DFT results

Compound	Space group	System	Theory	Remark	Result	experiment
NaCuH2	I-42d	-	r2SCAN meta-GGA	-	calculated band-gap energy 2.0 eV	-
hydrogen dissolved in Cu alloyed with 100 ppm Y at 260 °C	-	-	VASP (PBEsol)	-	migration barrier height 0.410 eV; binding energy of the trap 0.0880 eV; log10 of the apparent diffusivity in m²/s -10.16	-
CaAl2ThO6	Pmc21	-	r2SCAN meta-GGA	-	mean atomic volume 11 A^3/atom	-
Na2BiTaO6	R3	-	HSE06 hybrid DFT	-	calculated band-gap energy 2.8 eV	-
orthorhombic perovskite GdGaO3	-	-	r2SCAN meta-GGA	-	density 8.14 g/cm3; decomposition energy (negative if stable) 24 meV atom⁻¹; atomization energy per atom 6.01 eV/atom	-
Ta2O5	I41/amd	-	DFT (PBEsol)	-	density 7.61 g/cm3	Ta2O5 (phase not stated): density = 8.2 g/cm³ (given as specific gravity)
OV⁰ in 3C-SiC at (+0.8, −1.2, 0)% strain	-	-	ΔSCF r²SCAN	-	photon energy of the ZPL 1.147 eV	-
Mg2BeF6	P-31m	(10-12) surface, another cut	r2SCAN meta-GGA	may be polar	specific surface energy 0.9 J/m²	-
WC on 2.3 nm HfO2 and 0.5 nm SiO2, cap plane with 1 Y, oxygen plane with 3 C	-	-	DFT (PBE)	-	work per unit area to separate the interface into two free surfaces 7.06 J/m²	-
(10-12) 4H-Ag surface	P63/mmc	-	r2SCAN meta-GGA	-	specific surface energy 1.0 J/m²	Ag (Fm-3m): mean surface energy = 1.14 J/m² (crystal-vapor)
doped Al2Ga2As3P layer (d = 1.15 µm, N = 1·10¹⁵ cm⁻³)	-	-	diode avalanche simulation with ionisation coefficients from HSE06-matched PBE bands and PBE phonons	-	reverse breakdown voltage 51.5 V	-
LiBiO2	C2/c	-	r²SCAN+D4	-	magnetic moment per atom 0.0 Bohr magnetons per atom	-